{"formula": "Sn3GeSSe7", "sg": "P3m1", "case": "Bi_Se center (site 6 of 7), substituted fraction x = 1/21", "xc": "rVV10", "computed HOMO-LUMO gap [eV]": 0.000}
{"formula": "La2AuCu4Si3", "sg": "C222", "case": "In substituting for Si (4-fold site), 1 in 9", "xc": "PBEsol", "density of electronic states g(E) within roughly 0.4 eV on either side of the Fermi level [states/eV per atom]": 0.463}